Simulation summary

C12H8N2O4 [P-1, #2], at 2 GPa
functional: MS0
remark: doubtful
hole mass (harmonic mean over directions): 4.288 m_e

K4LiCuAsBi [Cm, #8]
functional: r²SCAN
remark: doubtful
hole mass (harmonic mean over directions): 1.688 m_e